Calculated properties

crystal  symmetry  case  method  remark  net spin magnetisation per cell [Bohr magnetons]  maximum site-projected spin moment [Bohr magnetons]
Ge₂N₂O  Cm  tungsten replacing germanium, substitution level 1/12  GGA-PBEsol  doubtful: it relaxed to a cell whose proportions differ from the given one's by over 8%  1.926  0.709
ilmenite CdSnO3  R-3  neutral Cd vacancy, 40-atom cell  r2SCAN+D3(BJ)  -  2  0.187
Sc₂BiSbTe₆  Cm  neutral scandium self-interstitial, cell size N_atoms = 30  rVV10  doubtful: the moment doesn't fit the electron count, so bands are partly filled on this k-mesh  0.839  0.063
CaV₂O₆  C2/m  cadmium replacing vanadium, substitution level 1/6  r²SCAN  -  3  1.069
CaMnP₂O₇  P1̄  fluorine replacing oxygen (site 7 of 7), substitution level 1/28  GGA-PBEsol  -  19  4.333
paraelectric α-K₂ZnBr₄  -  copper replacing zinc, 25% Cu-doped  r²SCAN  -  1  0.513
ordered Ga₀.₆₂₅Al₀.₃₇₅N  R3m  oxygen replacing nitrogen (site 3 of 8), 4.17% O-doped  r²SCAN  doubtful  0.103  0.002
brownmillerite Sr2In2O5  Ima2  K substituting for Sr, 12.5% K  vdW-DF-cx  doubtful: the moment doesn't fit the electron count, so bands are partly filled on this k-mesh  0.665  0.094
Ba4CaF10  I4/m  neutral Ba vacancy, 30-atom cell  optB88-vdW  -  2  0.492
Na5InS4  P21/m  Sn substituting for In, 1 in 4  DFT-LDA  doubtful: the moment doesn't fit the electron count, so bands are partly filled on this k-mesh  0.744  0.144
CaSbO4  P-1  Cl substituting for O (site 2 of 4), 1 in 16  PBEsol+D3(BJ)  -  1  0.229
Cd₂ZnSeTe₂  P3m1  bromine replacing selenium (next to 3 Cd and 1 Zn), substitution level 1/6  r2SCAN+D3(BJ)-ATM  doubtful  0.387  0.026
CuPtF6  P-1  Ga substituting for Cu (site 1 of 2), 1 in 6  r²SCAN  -  4  0.704
KNaSmTaO₅  P4/nmm  cadmium replacing sodium, substitution level 1/4  r²SCAN  -  21  5.032
scheelite-type YVO₄  -  tungsten replacing vanadium, substitution level 1/4  r²SCAN  -  1  0.372
CaMgAsO₄F  C2/c  tin replacing arsenic, substitution level 1/4  mBJ  -  1  0.489